First-principles data

* (110) facet of MgF2, reaction Mg* + 2 F* + H(Me2amd)(g) → Mg vacancy + MgF(Me2amd)(g) + HF(g) (Me2amd = N,N'-dimethylacetamidinate) at a top Mg atom (originally bonded to 5 F), 1.58 nm² cell: rev-vdW-DF2//r²SCAN+rVV10 (remark: r2SCAN+rVV10 missed its lab check on which materials etch) overall reaction energy per removed atom 5.41 eV
* (10-10) facet of LaCl3, reaction La* + 3 Cl* + 2 HBr(g) → La vacancy + LaClBr2(g) + 2 HCl(g) at a top La atom (originally bonded to 8 Cl), 1.96 nm² cell: HSE06-D3(BJ)//r²SCAN+rVV10 (remark: r2SCAN+rVV10 missed its lab check on which materials etch) overall reaction energy per removed atom 4.95 eV
* bulk crystalline LaF3 (P-3c1), etch reaction LaF3(s) + 3 iPrOH(g) → La(OiPr)3(g) + 3 HF(g): RPBE//r²SCAN+rVV10 (remark: only r2SCAN+rVV10 has a lab check's verdict) overall reaction energy per removed atom 4.52 eV
* bulk crystalline SnF4 (I4/mmm), etch reaction SnF4(s) + CH3SH(g) → SnF3(SCH3)(g) + HF(g): ωB97M-V//r²SCAN+rVV10 (remark: only r2SCAN+rVV10 has a lab check's verdict) overall reaction energy per removed atom 1.60 eV
* MnCl2(10-14), reaction Mn* + 2 Cl* + 2 N2H4(g) → Mn vacancy + MnCl2(N2H4)2(g) at a top Mn atom (originally bonded to 5 Cl), 1.58 nm² cell: ωB97M-V//r²SCAN+rVV10 (remark: not checked against measurements) overall reaction energy per removed atom 0.71 eV
* bulk crystalline GaF3 (R-3c), etch reaction GaF3(s) + 3 H2(g) → GaH3(g) + 3 HF(g): ωB97M-V//r²SCAN+rVV10 (remark: only r2SCAN+rVV10 has a lab check's verdict) overall reaction energy per removed atom 4.40 eV
* bulk crystalline BaF2 (Fm-3m), etch reaction BaF2(s) + 2 H(Me2amd)(g) → Ba(Me2amd)2(g) + 2 HF(g) (Me2amd = N,N'-dimethylacetamidinate): HSE06-D3(BJ)//r²SCAN+rVV10 (remark: only r2SCAN+rVV10 has a lab check's verdict) overall reaction energy per removed atom 5.29 eV
* sixfold-coordinated site on the α-AlF3 (01-12) surface, reaction Al* + 3 F* + 2 H2O(g) → Al vacancy + AlF(OH)2(g) + 2 HF(g) at a top Al atom (originally bonded to 6 F), 1.92 nm² cell: HSE06-D3(BJ)//r²SCAN+rVV10 (remark: r2SCAN+rVV10 missed its lab check on which materials etch) overall reaction energy per removed atom 6.19 eV